First-principles data

tetragonal MgInAlTe₄ (I4̄) was studied in HSE06 with spin-orbit coupling, where its bandgap calculated using HSE06 with SOC equals 1.90 eV, its split-off energy Δ0 at the valence-band maximum in HSE06 equals 0.870 eV, its HSE06 spin splitting at the valence band maximum equals 0.000 meV, its VBM k-linear spin-splitting strength (HSE06+SOC) equals 0.16 eV Å, its Rashba contribution to the spin texture at the valence band edge (HSE06) equals 0.00 % and its HSE06 share of the spin texture along one axis near the VBM equals 52 %.